Within r2SCAN, Ba1 C1 F1 (010) in C2/m (4.3 Å film) is found to have a calculated VBM–CBM gap of 3.40 eV.

B19 TiPd in Pmma was studied in HSE06 (remark: doubtful: it includes the strain energy of another functional's geometry), where its enthalpy of formation equals -0.60 eV atom⁻¹.

Within PBE0, Cl2 I4 Rb2 Zr1 in C2/m is found to have a calculated max. energy gap near E<sub>F</sub> of 3.655 eV and a calculated gap between the highest occupied and lowest unoccupied levels of 3.655 eV.

Within MS0, neutral antisite yttrium on the zirconium sublattice in Cu9 Y1 Zr2 in R-3m (36-atom cell, from the pure elements) (remark: doubtful: it includes the strain energy of another functional's geometry) is found to have a formation energy of -0.01 eV.

P substituting for As (5-fold site) in HfZrTiPdNi3As4 in P1 (1 in 12) was studied in HSE06, where its calculated gap between the highest occupied and lowest unoccupied levels equals 0.000 eV.

Within LDA, Cd substituting for Ag in LaY4Ag in P4/mmm (1 in 4) is found to have a density of states within about 0.4 eV of the Fermi energy of 1.455 states/eV per atom.

Ni3Sn-type La<sub>3</sub>Al (0001) (5.4 Å film) was studied in r2SCAN, where its workfunction equals 3.09 eV.

Al6 Ni1 Ru3 (010) in Amm2 (4.3 Å film) was studied in HSE06, where its calculated VBM–CBM gap equals 0.00 eV.

Chlorine at the tellurium position (site 1 of 4) in Se1 Te1 Zr1 in Cm (1 in 12) was studied in HSE06+D3(BJ), where its density of states within about 0.4 eV of the Fermi energy equals 0.213 states/eV per atom.

Calcium at the barium position in B3 Ba4 N6 Sr1 in Im-3m (1 in 8) was studied in HSE06, where its density of states within about 0.4 eV of the Fermi energy equals 0.361 states/eV per atom.

Within HSE06, rhodium at the iridium position in Cu3 Ir4 O12 in Im-3 (1 in 8) (remark: doubtful: the cell isn't fully relaxed) is found to have a density of states within about 0.4 eV of the Fermi energy of 0.099 states/eV per atom, a degree of spin polarisation around E<sub>F</sub> of -93.18 %, a cell spin magnetic moment of 18 μ_B and a maximum local spin moment of 0.857 μ_B.

Within PBEsol, vanadium at the molybdenum position (site 6 of 7) in Mo13 Ti3 in Amm2 (1 in 26) is found to have a density of states within about 0.4 eV of the Fermi energy of 0.639 states/eV per atom.

Within MACE-MPA-0 (machine-learned potential), ZrMn2P2 in I4/mmm (remark: doubtful: it relaxed to a cell whose proportions differ from the given one's by over 8%) is found to have an enthalpy of formation of -0.89 eV atom⁻¹.

A neutral carbon monovacancy in C1 Ga1 Mn1 Ti1 in P-6m2 (32-atom cell, from the pure elements) was studied in r2SCAN+rVV10 (remark: doubtful: it includes the strain energy of another functional's geometry), where its formation energy equals 1.69 eV.

ordered Na<sub>0.5</sub>Li<sub>0.5</sub>VSe<sub>0.25</sub>S<sub>1.75</sub> in Cm was studied in r2SCAN, where its enthalpy of formation equals -1.25 eV atom⁻¹.

Within rMS-RPBEl, indium sesquitelluride (10-11) in R-3c (6.1 Å film) is found to have an ionisation energy of 5.24 eV.

Within rVV10, arsenic at the sulfur position (site 2 of 4) in S8 Sn1 Ti1 Zr2 in P2/m (1 in 16) is found to have a substitution energy of 2.66 eV.

MgSc2InN in P4/mmm was studied in HSE06, where its density of states within about 0.4 eV of the Fermi energy equals 0.127 states/eV per atom.

Within rVV10, Ag1 Al3 Ti2 (11-20) in P3m1 (8.7 Å film) is found to have a density of states within about 0.2 eV of the Fermi energy of 0.833 states/eV per atom.

Within TM, Cr4 Ga1 (101) in I4/m (7.9 Å film) (remark: doubtful: it includes the strain energy of another functional's geometry) is found to have a γ<sub>surf</sub> of 3.35 J/m².

Within r2SCAN, a neutral Se-on-Te antisite in LaAgSeTe in P21/c (32-atom cell, from the pure elements) is found to have a formation energy of -0.34 eV.

The (10-11) surface of Cu2SnP2 in P-3m1 (5.9 Å film) was studied in LDA, where its calculated VBM–CBM gap equals 0.00 eV.

Hf1 Sb1 Ti2 (001) in Cmcm (7.8 Å film) was studied in MS1, where its workfunction equals 3.93 eV.

Selenium at the arsenic position (site 2 of 2) in As2 In7 Sb5 in P1 (1 in 4) was studied in HSE06, where its calculated gap between the highest occupied and lowest unoccupied levels equals 0.000 eV.

ZnSiAsP in I212121 was studied in LDA, where its average volume per atom equals 19.8 A^3/atom.

O8 Sr3 Ta2 in R-3m was studied in mBEEF, where its average volume per atom equals 16.1 A^3/atom.

Within HLE17, K substituting for Y in YVO4 in I41/amd (1 in 6) is found to have a cell spin magnetic moment of 2 μ_B and a maximum local spin moment of 0.257 μ_B.

C1 Ge1 Nb1 Zr1 in P-3m1 was studied in r2SCAN, where its density of states within about 0.4 eV of the Fermi energy equals 0.377 states/eV per atom.

Al1 Au2 Mg1 Zn1 in P3m1 was studied in WC, where its density of states within about 0.4 eV of the Fermi energy equals 0.245 states/eV per atom.

Ag1 As1 O3 in C2/m was studied in PBEsol+D3(BJ), where its calculated smallest valence-to-conduction band gap at the same k-point equals 0.280 eV.

Within PBEsol, Li2 Nb1 O3 in C2/m is found to have an electron effective mass m* of 1.60 m_0.

Within HSE06, a neutral Te vacancy in MnTe2S6 in C2/m (27-atom cell) is found to have a calculated gap between the highest occupied and lowest unoccupied levels of 0.000 eV, a cell spin magnetic moment of 9 μ_B and a maximum local spin moment of 3.629 μ_B.